First-principles data

r2SCAN+rVV10 run on (N + F)-doped rutile TiO2 (8-f.u. cell, O sites substituted with 1 N and 1 F), space group Cm, lowest-energy configuration sampled, fully relaxed at zero pressure (remark: not checked against measurements) finished: largest displacement of F from its ideal site = 0.06 Å
RPBE ΔSCF on r2SCAN+rVV10 geometries run on clean (0001) surface of ruthenium, surface Ru atom (bonded to 9 Ru, and to C and O of the adsorbate; 0.1 Å above the adsorbate-free surface's top heavy atom) beside intact adsorbed acetone, surface concentration Γ = 0.99 nm⁻² finished: core-level Ru 3d5/2 binding energy (from the Fermi level, calibrated to one measured line) = 279.87 eV, core-level Ru 3d5/2 binding-energy shift (relative to the substrate's own line) = -0.12 eV
LAK ΔSCF on r2SCAN geometries run on a-InGaZnO4 (cooling rate 270 K/ps), In atom (with a share of the trapped electrons; neighbours O at 2.17, 2.23, 2.35 and 2.37 Å; nearest metal Ga at 2.71 Å; 1.99 Å from the defect) at an O vacancy (charge 0; the missing O was bonded to 1 In and 2 Ga; nearest metals Ga at 1.7 Å, In at 2.0 Å, Ga at 2.1 Å, Ga at 3.0 Å and Zn at 3.3 Å) (remark: not checked against measurements; a learned potential made the glass) finished: core-level In 3d binding-energy shift (relative to its element's mean in the defect-free film) = -0.07 eV
r2SCAN+rVV10//rev-vdW-DF2 run on reaction NH2* → NH* + H* on Mo(110) precovered with 12.5 NH per nm², surface cell area 1.12 nm² (remark: not checked against measurements; the layer rearranges into a higher form than its reference, and a lower one may exist) finished: reaction energy (each species adsorbed separately) = -0.37 eV
r2SCAN-D4/SMD//B3LYP-D4 with no outer waters and a literature proton hydration energy run on the aqueous half-reaction [Cu(C3H6NO3)(H2O)4]⁺ + e⁻ ⇌ [Cu(C3H6NO3)(H2O)2] + 2 H2O, ligand, in any protonation state: L-serinate (remark: the same calculation in ωB97M-V/SMD missed its lab check; the method's mean absolute error on like measurements is 0.26 V; a structure keeps a stray imaginary mode) finished: standard reduction potential vs SHE = -0.18 V
r2SCAN with semicore states run on amorphous multicomponent oxide with In, Ga and Zn cations in a mole ratio of 1:1:4, 12 In atoms, quenched sample no. 1, free of defects (remark: such values missed their lab check, which had only other elements; a learned potential made the glass) finished: mean size of the quadrupole coupling C_Q of ¹¹⁵In (over all) = 217 MHz, mean size of the quadrupole coupling C_Q of ¹¹⁵In (over the 9 bonded to 5 O) = 226 MHz
ωB97M-V//ωB97X-D3(BJ) run on the gas-phase dissociation SnCl4(PMe3)⁺ (in loosely held pieces) → SnCl3(PMe3) + Cl⁺ (remark: not checked against measurements) finished: dissociation energy at 0 K = 8.10 eV
LDA run on Pca2₁ ZrO2 with 3.12% Ce on the cation sites, stress-free, Zr31CeO64 SQS supercell, one configuration finished: lattice constant a = 5.221 Å, lattice constant b = 5.030 Å, lattice constant c = 5.045 Å
optB88-vdW//r2SCAN+rVV10 run on amorphous SiO2 film surface with an areal OH density of 4.1/nm², reaction O-H* + Hf(NMe2)4 → O-Hf(NMe2)3* + HNMe2 (Hf(NMe2)4 = tetrakis(dimethylamido)hafnium) at a full inhibitor layer of methanesulfonic acid (bound by MeSO3H + OH* → CH3SO3* + H2O; 3.4 per nm²), 1.45 nm² supercell (remark: not checked against measurements; one patch of a glass that a learned potential made; the slab has a lower form) finished: reaction energy (from the separated reactants to the separated products) = -0.61 eV
scalar-relativistic CCSD(T) run on single gas-phase pair of neutral Mn and Ga atoms, for the lowest-energy unrestricted determinant found (remark: unlike r2SCAN's) finished: net number of unpaired spins (1.1 Å apart) = 0.00
optB88-vdW//rev-vdW-DF2 run on pentaniobium trisilicide (#140) (remark: not checked against measurements) finished: harmonic free energy of formation at 200 °C = -0.562 eV/atom, harmonic free energy of formation at 300 °C = -0.556 eV/atom, harmonic free energy of formation at 400 °C = -0.550 eV/atom
B2GP-PLYP-D3(BJ)//ωB97X-D3(BJ) run on gas-phase dissociative ionization e⁻ + Si(vinyl)F2 → SiF2⁺ + C2H3 + 2 e⁻ (remark: not checked against measurements) finished: thermochemical threshold energy at 0 K = 12.78 eV
ωB97M-V/C-PCM//B3LYP-D4 run on aqueous Si-N acid hydrolysis of Si(NH2)3-NHSi(OH)3 (SiN cluster model) with H3O⁺, with 3 extra explicit water molecules and 1 M etchant, via an associative route (remark: this method missed its lab check) finished: Gibbs energy of the fourth transition state relative to the separated reactants (3 H transfers, 25 °C) = -3.9 kJ/mol, Gibbs energy of the fourth intermediate relative to the separated reactants (adduct, 25 °C) = -50.0 kJ/mol, Gibbs energy of the fifth transition state relative to the separated reactants (H transfer, 25 °C) = -46.8 kJ/mol, Gibbs energy of the fifth intermediate relative to the separated reactants (adduct, 25 °C) = -52.5 kJ/mol, Gibbs energy of the sixth transition state relative to the separated reactants (Si-N breaks, 25 °C) = -37.9 kJ/mol, Gibbs energy of the product complex relative to the separated reactants (25 °C) = -140.8 kJ/mol
r2SCAN+rVV10 run on bare TiN(100) surface, reaction BuCHCH2 → C6H11* + H* (by C-H scission, on the surface's metal atoms; BuCHCH2 = 1-hexene), 1.16 nm² supercell (remark: not checked against measurements) finished: reaction energy (from the separated reactants to the adsorbed products) = -0.49 eV
transition-state theory on ωB97M-V//r2SCAN+rVV10 run on amorphous HfO2 with 6.7 OH per nm², reaction O-H* + Hf(OtBu)4 → O-Hf(OtBu)3* + tBuOH (Hf(OtBu)4 = tetrakis(tert-butoxo)hafnium) at a full inhibitor layer of (dimethylamino)trimethylsilane (bound by SiMe3(NMe2) + H* → SiC3H9* + C2H7N; 2.5 per nm²), 1.19 nm² cell, gas at 10 Pa (remark: not checked against measurements; a surface atom is drawn up, over an unknown barrier; crowded by its periodic images; from a constrained structure, not a true saddle; one patch of a glass that a learned potential made; the top may be a constrained point on the way into the layer; with estimated vibrations) finished: Arrhenius activation energy of the reaction from the adsorbed state (250 °C) = 1.30 eV, log10 of the rate constant of the reaction from the adsorbed state in s⁻¹ (250 °C) = -3.7
a collision-limit estimate on ωB97M(2)//PBE0-D3(BJ) run on the gas-phase reaction Fe(CO)4(PMe3) → Fe(CO)3(PMe3) + CO (remark: not checked against measurements; far from the other functionals; a ground state's spin is unsure) finished: log10 of an upper bound on the high-pressure rate constant in s⁻¹ (200 °C) = -12.3, log10 of an upper bound on the high-pressure rate constant in s⁻¹ (300 °C) = -6.6, log10 of an upper bound on the high-pressure rate constant in s⁻¹ (400 °C) = -2.7